According to DFT (r2SCAN), the beryllium-silicon pair (BeB–SiB) in BN in F-43m, no. 216 (charge 0, Cs symmetry, atom: the defect's Si, with 4 N as neighbours) has a highest local vibrational mode (LVM) frequency with only this atom allowed to move of 722 cm⁻¹, a middle principal Einstein frequency of the atom with the rest of the lattice held fixed of 682 cm⁻¹ and a lowest vibrational wavenumber from the single-atom partial Hessian (all other atoms frozen) of 664 cm⁻¹.